compound & symmetry & functional & result \\
\hline
Sr2Ag2Au & C2/m & r²SCAN & unscreened Drude plasma energy 3.45 eV; lowest bare plasma energy over all polarisations 3.06 eV; lowest volume plasmon energy Ep 7.67 eV; −ε′/ε″ (633 nm) 0.44; solar-weighted absorptance of an optically thick sample 38 %; luminous transmittance of a 10 nm thick film 37 % \\
AcCuGa6 & P4/mmm & r²SCAN & unscreened Drude plasma energy 4.84 eV; lowest bare plasma energy over all polarisations 3.69 eV; lowest volume plasmon energy Ep 13.69 eV; −ε′/ε″ (633 nm) 0.02; solar-weighted absorptance of an optically thick sample 34 %; luminous transmittance of a 10 nm thick film 16 % \\
Sc6Ru5Pt & Cmmm & r²SCAN & unscreened Drude plasma energy 6.27 eV; lowest bare plasma energy over all polarisations 6.07 eV; lowest volume plasmon energy Ep 11.45 eV; solar-weighted absorptance of an optically thick sample 41 %; luminous transmittance of a 10 nm thick film 35 %; spectral width of the indefinite-permittivity range 0.00 eV \\
BaAlSn3 & Cmcm & r²SCAN & unscreened Drude plasma energy 5.06 eV; lowest bare plasma energy over all polarisations 1.57 eV; lowest volume plasmon energy Ep 11.68 eV; solar-weighted absorptance of an optically thick sample 37 %; luminous transmittance of a 10 nm thick film 20 %; spectral width of the indefinite-permittivity range 0.69 eV \\
Y4Ni2Zn3 & P2/m & r²SCAN & unscreened Drude plasma energy 3.56 eV; lowest bare plasma energy over all polarisations 2.83 eV; lowest volume plasmon energy Ep 13.17 eV; −ε′/ε″ (633 nm) 0.20; solar-weighted absorptance of an optically thick sample 40 %; luminous transmittance of a 10 nm thick film 30 % \\
Hf5Ti5Si6 & Amm2 & r²SCAN & unscreened Drude plasma energy 2.63 eV; lowest bare plasma energy over all polarisations 2.35 eV; lowest volume plasmon energy Ep 18.22 eV; solar-weighted absorptance of an optically thick sample 47 %; luminous transmittance of a 10 nm thick film 19 %; spectral width of the indefinite-permittivity range 0.00 eV \\
Lu2Cu2In & P4/mbm & r²SCAN & unscreened Drude plasma energy 4.53 eV; lowest bare plasma energy over all polarisations 3.71 eV; lowest volume plasmon energy Ep 14.18 eV; −ε′/ε″ (633 nm) 0.22; solar-weighted absorptance of an optically thick sample 38 %; luminous transmittance of a 10 nm thick film 32 % \\
ScZrCu4Al2 & P4/mmm & r²SCAN & unscreened Drude plasma energy 4.68 eV; lowest volume plasmon energy Ep 14.83 eV; −ε′/ε″ (633 nm) 0.01; solar-weighted absorptance of an optically thick sample 48 %; luminous transmittance of a 10 nm thick film 36 %; spectral width of the indefinite-permittivity range 0.00 eV \\
TaNi6In & P4/mmm & r²SCAN & unscreened Drude plasma energy 2.36 eV; lowest bare plasma energy over all polarisations 2.23 eV; lowest volume plasmon energy Ep 15.02 eV; −ε′/ε″ (633 nm) 0.40; solar-weighted absorptance of an optically thick sample 35 %; luminous transmittance of a 10 nm thick film 18 % \\
CaYPt & C2/m & r²SCAN & unscreened Drude plasma energy 3.00 eV; lowest bare plasma energy over all polarisations 2.56 eV; lowest volume plasmon energy Ep 11.24 eV; −ε′/ε″ (633 nm) 0.34; solar-weighted absorptance of an optically thick sample 44 %; luminous transmittance of a 10 nm thick film 40 % \\
In2Ga3 & Fdd2 & r²SCAN & unscreened Drude plasma energy 6.47 eV; lowest bare plasma energy over all polarisations 5.86 eV; lowest volume plasmon energy Ep 12.36 eV; −ε′/ε″ (633 nm) 1.5; solar-weighted absorptance of an optically thick sample 15 %; luminous transmittance of a 10 nm thick film 10 % \\
Pd5Al6 & Immm & r²SCAN & unscreened Drude plasma energy 5.62 eV; lowest bare plasma energy over all polarisations 4.95 eV; lowest volume plasmon energy Ep 2.48 eV; optical transparency window width ΔE above the plasmon 0.00 eV; −ε′/ε″ (633 nm) 1.6; solar-weighted absorptance of an optically thick sample 31 % \\
SrPtZnGe2 & I-4m2 & r²SCAN & unscreened Drude plasma energy 5.10 eV; lowest bare plasma energy over all polarisations 4.91 eV; lowest volume plasmon energy Ep 14.21 eV; solar-weighted absorptance of an optically thick sample 46 %; luminous transmittance of a 10 nm thick film 32 %; spectral width of the indefinite-permittivity range 0.00 eV \\
La3Ga4Si4 & C2/m & r²SCAN & unscreened Drude plasma energy 4.27 eV; lowest bare plasma energy over all polarisations 2.57 eV; lowest volume plasmon energy Ep 14.02 eV; −ε′/ε″ (633 nm) 0.11; solar-weighted absorptance of an optically thick sample 39 %; luminous transmittance of a 10 nm thick film 24 % \\
La2OsAgC & P4/mmm & r²SCAN & unscreened Drude plasma energy 4.24 eV; lowest bare plasma energy over all polarisations 3.68 eV; lowest volume plasmon energy Ep 8.22 eV; −ε′/ε″ (633 nm) 0.29; solar-weighted absorptance of an optically thick sample 47 %; luminous transmittance of a 10 nm thick film 34 % \\
Ni7AlSb2As2 & I4/mmm & r²SCAN & unscreened Drude plasma energy 4.30 eV; lowest bare plasma energy over all polarisations 1.99 eV; lowest volume plasmon energy Ep 18.30 eV; −ε′/ε″ (633 nm) 0.45; solar-weighted absorptance of an optically thick sample 34 %; luminous transmittance of a 10 nm thick film 23 % \\
VRu5Ga4 & P4/mmm & r²SCAN & unscreened Drude plasma energy 5.18 eV; lowest bare plasma energy over all polarisations 2.80 eV; lowest volume plasmon energy Ep 20.07 eV; solar-weighted absorptance of an optically thick sample 43 %; luminous transmittance of a 10 nm thick film 23 %; spectral width of the indefinite-permittivity range 0.00 eV \\
Pd4Au2Zn3 & C2/m & r²SCAN & unscreened Drude plasma energy 6.78 eV; lowest bare plasma energy over all polarisations 6.50 eV; −ε′/ε″ (633 nm) 0.69; solar-weighted absorptance of an optically thick sample 30 %; luminous transmittance of a 10 nm thick film 34 %; spectral width of the indefinite-permittivity range 0.00 eV \\
W2RhIr & Pmm2 & r²SCAN & unscreened Drude plasma energy 6.57 eV; lowest bare plasma energy over all polarisations 6.20 eV; solar-weighted absorptance of an optically thick sample 40 %; luminous transmittance of a 10 nm thick film 19 %; spectral width of the indefinite-permittivity range 0.00 eV; mean ε2 over 800–2500 nm (interband only, no Drude term) 25 \\
Ti3TaFe2 & P4/mmm & r²SCAN & unscreened Drude plasma energy 4.01 eV; lowest bare plasma energy over all polarisations 3.13 eV; lowest volume plasmon energy Ep 18.16 eV; solar-weighted absorptance of an optically thick sample 41 %; luminous transmittance of a 10 nm thick film 18 %; spectral width of the indefinite-permittivity range 0.00 eV \\
BaAgAl2 & Cmcm & r²SCAN & unscreened Drude plasma energy 4.07 eV; lowest bare plasma energy over all polarisations 3.28 eV; lowest volume plasmon energy Ep 9.95 eV; solar-weighted absorptance of an optically thick sample 46 %; luminous transmittance of a 10 nm thick film 30 %; spectral width of the indefinite-permittivity range 0.00 eV \\
Hf3RuAl3Si2 & P-62m & r²SCAN & unscreened Drude plasma energy 2.95 eV; lowest bare plasma energy over all polarisations 2.88 eV; lowest volume plasmon energy Ep 18.51 eV; solar-weighted absorptance of an optically thick sample 46 %; luminous transmittance of a 10 nm thick film 21 %; spectral width of the indefinite-permittivity range 0.00 eV \\
Y6PtSe3S2 & C2/m & r²SCAN & unscreened Drude plasma energy 2.63 eV; lowest bare plasma energy over all polarisations 1.92 eV; lowest volume plasmon energy Ep 16.57 eV; −ε′/ε″ (633 nm) 0.42; solar-weighted absorptance of an optically thick sample 49 %; luminous transmittance of a 10 nm thick film 60 % \\
Pd6Sn2As & P-62m & r²SCAN & unscreened Drude plasma energy 4.26 eV; lowest volume plasmon energy Ep 14.27 eV; −ε′/ε″ (633 nm) 0.26; solar-weighted absorptance of an optically thick sample 40 %; luminous transmittance of a 10 nm thick film 22 %; spectral width of the indefinite-permittivity range 0.00 eV \\